DFT (PBEsol) predicts that AlGaInP3 (Pm, no. 6) (superlattice period 1 + 1) has an energy of formation of -0.38 eV per atom.

HSEsol predicts that a sheet of MgCl2 (two layers, parallel, Cl over Mg) has an electron affinity of 2.01 eV.

r2SCAN meta-GGA gives Sn4TeSeS6 (C2) (1 + 1 superlattice) a mean distance from Se to its 2 nearest neighbours of 2.534 Å and a mean distance from Te to its 2 nearest neighbours of 2.742 Å.

HSEsol predicts that a sheet of GeSb2Te4 has a computed smallest direct gap of 0.720 eV.